{"formula": "(010)-oriented InGeTe₃ surface", "sg": "P2₁/m", "case": "4.2 Å thick film", "xc": "r²SCAN", "surface energy [J/m2]": 0.19}
{"formula": "rubidium sodium mercury fluoride RbNaHgF₆", "sg": "P312", "case": "(112̄0)-oriented surface, 8.8 Å thick film", "xc": "r²SCAN", "surface energy [J/m2]": 0.25}
{"formula": "Sc-Ga compound ScGa", "sg": "Cmcm", "case": "(100)-oriented surface, 7.9 Å thick film", "xc": "PET-MAD-S 1.6 (machine-learned potential)", "surface energy [J/m2]": 1.66}
{"formula": "Mg-Ni compound MgNi₃", "sg": "P6₃/mmc", "case": "(0001)-oriented surface, 4.1 Å thick film", "xc": "EAM (force field)", "surface energy [J/m2]": 1.06}
{"formula": "(010)-oriented tristrontium diarsenide surface", "sg": "Immm", "case": "8.9 Å thick film", "xc": "TM", "remark": "doubtful: it includes the strain energy of another functional's geometry", "surface energy [J/m2]": 0.48}
{"formula": "Sr-Rh-Ga compound SrRhGa", "sg": "P4/nmm", "case": "(101)-oriented surface, 7.5 Å thick film", "xc": "r²SCAN", "surface energy [J/m2]": 1.01}
{"formula": "Hf-Au-Zn compound HfAu₂Zn", "sg": "Fm3̄m", "case": "(110)-oriented surface, 9.2 Å thick film", "xc": "WC", "remark": "doubtful: it includes the strain energy of another functional's geometry", "surface energy [J/m2]": 1.48}
{"formula": "(010)-oriented SbGaS₂Te surface", "sg": "Cc", "case": "18.6 Å thick film", "xc": "HSE06", "remark": "doubtful: it includes the strain energy of another functional's geometry", "surface energy [J/m2]": 0.04}
{"formula": "Pt3Sn2", "sg": "Pnma", "case": "(110) surface, 8.9 Å film", "xc": "r²SCAN", "surface energy [J/m2]": 1.14}
{"formula": "(110)-oriented ordered Hf₀.₅Ti₁.₅Cu surface", "sg": "P4mm", "case": "8.4 Å thick film", "xc": "vdW-DF3-opt1", "remark": "doubtful: it includes the strain energy of another functional's geometry", "surface energy [J/m2]": 2.19}
{"formula": "Pd-Au compound Pd₃Au₈", "sg": "C2/m", "case": "(100)-oriented surface, 8.6 Å thick film", "xc": "r²SCAN", "surface energy [J/m2]": 1.33}
{"formula": "SrCO3", "sg": "Ama2", "case": "(110) surface, 5.4 Å film", "xc": "TM", "remark": "doubtful: it includes the strain energy of another functional's geometry", "surface energy [J/m2]": 0.52}
{"formula": "MgZn2S2Se", "sg": "Imm2", "case": "(100) surface, 3.9 Å film", "xc": "BEEF-vdW", "remark": "doubtful: it includes the strain energy of another functional's geometry", "surface energy [J/m2]": 0.38}
{"formula": "(100)-oriented CaCu₂GeSe₄ surface", "sg": "I4̄2m", "case": "12.2 Å thick film", "xc": "r2SCAN+rVV10+SOC", "remark": "doubtful: it includes the strain energy of another functional's geometry", "surface energy [J/m2]": 0.78}
{"formula": "Sc4CoSb", "sg": "C2/c", "case": "(110) surface, 12.8 Å film", "xc": "PET-OMat-S+D3(BJ) (machine-learned potential)", "surface energy [J/m2]": 1.17}
{"formula": "(100)-oriented Cd₃S₂Te surface", "sg": "Imm2", "case": "8.5 Å thick film", "xc": "HSE06", "surface energy [J/m2]": 0.29}
{"formula": "(100)-oriented β-plumbic oxide surface", "sg": "P4₂/mnm", "case": "12.5 Å thick film", "xc": "LDA", "remark": "doubtful: it includes the strain energy of another functional's geometry", "surface energy [J/m2]": 1.13}
{"formula": "Ba-Sr-Pd compound Ba₂Sr₃Pd", "sg": "Immm", "case": "(100)-oriented surface, 11.0 Å thick film", "xc": "HSEsol", "remark": "doubtful: it includes the strain energy of another functional's geometry", "surface energy [J/m2]": 0.47}
{"formula": "(112̄0)-oriented ordered MgSe₀.₅Te₀.₅ surface", "sg": "P3m1", "case": "11.0 Å thick film", "xc": "HSE06", "surface energy [J/m2]": 0.33}
{"formula": "(110)-oriented lanthanum monoantimonide surface", "sg": "P4/mmm", "case": "11.7 Å thick film", "xc": "HSE06", "remark": "doubtful: it includes the strain energy of another functional's geometry", "surface energy [J/m2]": 0.68}
{"formula": "V5MnRu6", "sg": "Cmmm", "case": "(010) surface, 12.6 Å film", "xc": "PBEsol", "remark": "not the ground state", "surface energy [J/m2]": 2.84}
{"formula": "(100)-oriented RbICl surface", "sg": "P1̄", "case": "9.1 Å thick film", "xc": "LDA", "remark": "doubtful: it includes the strain energy of another functional's geometry", "surface energy [J/m2]": 0.20}
{"formula": "strontium technetium oxide SrTcO₃", "sg": "C2/m", "case": "(100)-oriented surface, 6.1 Å thick film", "xc": "BLYP", "remark": "doubtful: it includes the strain energy of another functional's geometry", "surface energy [J/m2]": 0.36}
{"formula": "lithium lanthanum arsenide Li₃LaAs₂", "sg": "P3̄m1", "case": "(101̄0)-oriented surface, 14.9 Å thick film", "xc": "HSE06", "surface energy [J/m2]": 1.14}
{"formula": "scandium zirconium nitride Sc₃Zr₂N₄", "sg": "R3̄m", "case": "(101̄1)-oriented surface, 5.5 Å thick film", "xc": "r2SCAN+SOC", "remark": "doubtful: it includes the strain energy of another functional's geometry", "surface energy [J/m2]": 2.56}
{"formula": "barium cobalt silicide BaCoSi", "sg": "P4/nmm", "case": "(100)-oriented surface, 5.8 Å thick film", "xc": "r2SCAN+rVV10", "remark": "doubtful: it includes the strain energy of another functional's geometry", "surface energy [J/m2]": 1.07}
{"formula": "chromium gold gallium carbide Cr₄AuGaC₂", "sg": "P6̄m2", "case": "(112̄0)-oriented surface, 5.7 Å thick film", "xc": "MACE-MPA-0 (machine-learned potential)", "surface energy [J/m2]": 2.06}
{"formula": "Au3CuIn2Sn6", "sg": "P-3m1", "case": "(10-10) surface, 11.4 Å film", "xc": "r2SCAN+D3(BJ)", "surface energy [J/m2]": 0.73}
{"formula": "niobium sulfide Nb₂S", "sg": "P4/nmm", "case": "(100)-oriented surface, 6.7 Å thick film", "xc": "r²SCAN", "surface energy [J/m2]": 2.03}
{"formula": "yttrium scandium nitride YSc₂N₃", "sg": "P4/nmm", "case": "(100)-oriented surface, 4.9 Å thick film", "xc": "PBEsol", "surface energy [J/m2]": 2.83}
{"formula": "scandium indium aluminum nitride ScInAl₂N₄", "sg": "C2/m", "case": "(010)-oriented surface, 4.6 Å thick film", "xc": "TM", "remark": "doubtful: it includes the strain energy of another functional's geometry", "surface energy [J/m2]": 2.77}
{"formula": "Mn-Pd compound Mn₃Pd₇", "sg": "C2/m", "case": "(100)-oriented surface, 13.6 Å thick film", "xc": "PBEsol", "remark": "not the ground state", "surface energy [J/m2]": 1.88}